PBE gives Ti3HfS7O (space group Amm2, No. 38) (remark: doubtful: the cell and its end members may not have kept one structure) a ΔH_mix relative to HfTi3O8 (Cmmm) and HfTi3S8 (Cmmm) of 56.48 meV/atom. PBE gives Ti3HfS4O4 (space group Cmmm, No. 65) (remark: doubtful: the cell and its end members may not have kept one structure) a ΔH_mix relative to HfTi3O8 (Cmmm) and HfTi3S8 (Cmmm) of 136.5 meV/atom.